Formula; Symmetry; Method; Result
LaRuAl; Pnma; r2SCAN; "mean atoms-in-molecules (AIM) basin volume for La 21.3 Å^3; mean atoms-in-molecules (AIM) basin volume for Ru 28.4 Å^3; mean atoms-in-molecules (AIM) basin volume for Al 12.0 Å^3"
Mn₂Pd₆B; Fm3̄m, cubic; r2SCAN; "mean atoms-in-molecules (AIM) basin volume for Mn 11.7 Å^3; mean atoms-in-molecules (AIM) basin volume for Pd 16.7 Å^3; mean atoms-in-molecules (AIM) basin volume for B 5.5 Å^3"
V2RhAl2; I4/mmm; r2SCAN; "mean atoms-in-molecules (AIM) basin volume for V 13.1 Å^3; mean atoms-in-molecules (AIM) basin volume for Rh 24.5 Å^3; mean atoms-in-molecules (AIM) basin volume for Al 8.9 Å^3"
Ba(BF₄)₂; R3̄m, rhombohedral; r2SCAN; "mean atoms-in-molecules (AIM) basin volume for Ba 23.2 Å^3; mean atoms-in-molecules (AIM) basin volume for B 1.0 Å^3; mean atoms-in-molecules (AIM) basin volume for F 14.1 Å^3"